Compound	System	Functional	Remark	+2/+1 CTL referenced to the 4H-SiC VBM [eV]
carbon vacancy close to the interface between a SiO2 overlayer and 4H-SiC(1-100)	1.2 Å inside the 4H-SiC as measured from interface 2, site with 4 bonds to Si	DFT (r2SCAN)	one site in one model; a metastable level in HSE06; not converged with the cell's size; the same calculation in HSE06 missed its lab check	1.02